Within DFT (PBEsol), a Sb substitutional on Te in B1 PbTe (1/16 substitution) (remark: doubtful: it includes the strain energy of another functional's geometry) is found to have a substitutional energy of 1.3 eV.
Within DFT (PBE), the (100) surface plane of Al1 As1 In2 P2 in Imm2 (8.3 Å thick) is found to have a mean nearest-neighbor separation of 2.449 Å, a slab thickness between the outermost nuclei of 6.808 Å and a shortest interatomic distance d_min of 2.337 Å.
A freestanding sheet of Bi1 Br3 I3 Sb1 was studied in PET-OMAD-S+D3(BJ) (machine-learned potential), where its formation energy per atom equals -0.7 eV/atom.
Within DFT (PBEsol), As1 Fe1 Os1 Sb3 in Pm is found to have a unit cell dimension a of 5.740 Å, a lattice parameter b of 3.119 Å, a unit-cell edge length c of 6.432 Å, a mass density of 9.898 g/cc, a mean nearest-neighbor separation of 2.476 Å and a mean interatomic distance between iron and its 6 nearest neighbouring atoms of 2.505 Å.
A (100) film of Al3P2As (about 8 Å thick ({110} on the underlying cubic axes), with N for the outermost As) was studied in DFT (PBEsol), where its mean nearest-neighbor separation equals 2.191 Å, its distance between the outermost atomic planes equals 6.178 Å and its substituent–host nearest-neighbor distance in the film equals 1.851 Å.
Within DFT (PBE), the (10-11) surface plane of Ca1 Sb2 Zn2 in P-3m1 (3.5 Å thick) is found to have an electron affinity (EA) of 3.6 eV.
Within DFT (PBEsol), Fe5 Mn1 in C2/m is found to have a unit cell dimension a of 8.333 Å, a lattice parameter b of 3.936 Å, a unit-cell edge length c of 4.819 Å, a mass density of 8.586 g/cc, a mean nearest-neighbor separation of 2.406 Å and a conventional-cell β of 125.1 degrees.
Li9Bi2Sb in Immm was studied in PET-OMAD-S+D3(BJ) (machine-learned potential), where its volume per atom equals 16 Å3/atom.
Within DFT (PBE), the (110) surface plane of Fe1 Ni2 in I4/mmm (3.6 Å thick) is found to have a mean nearest-neighbor separation of 2.420 Å, a slab thickness between the outermost nuclei of 1.790 Å and a shortest interatomic distance d_min of 2.405 Å.
The (110) surface plane of rock-salt YN in Fm-3m (8.7 Å thick) was studied in DFT (PBE), where its E_vac − E_F equals 2.6 eV.
Within DFT (PBEsol), a Bi substitutional on Pb (next to 3 S and 3 Se) in Pb3 S2 Se1 in C2/m (5.56% Bi substitution) is found to have a theoretical ε(lowest unoccupied) − ε(highest occupied) of 0.000 eV.
A Sb substitutional on Se (next to 2 Mo and 1 W) in a sheet of Mo1 Se4 W1 (1/24 substitution) was studied in DFT (r2SCAN), where its theoretical largest spacing between adjacent energy levels near the Fermi level equals 1.444 eV and its theoretical ε(lowest unoccupied) − ε(highest occupied) equals 0.000 eV.
A P substitutional on S (site 3 of 5) in a sheet of Hf1 S5 Se1 Sn2 (10% P substitution) was studied in DFT (r2SCAN) (remark: doubtful), where its M_tot per cell equals 0.333 μB and its max. atomic spin moment m_s equals 0.081 μB.
Within DFT (r2SCAN), the (100) surface plane of Ge1 Ni2 Si1 in P21 (4.6 Å thick) is found to have an E_vac − E_F of 4.7 eV.
Within DFT (PBE), Ir1 Mn1 Si1 in Pnma is found to have a magnetization M of 1.2 μ_B/atom.
Within DFT (PBE), Mo2C in Pbcn is found to have a formation energy per atom of -0.2 eV/atom. When it is measured, the formation enthalpy is -52.3 kJ/mol (orthorhombic, 298 K).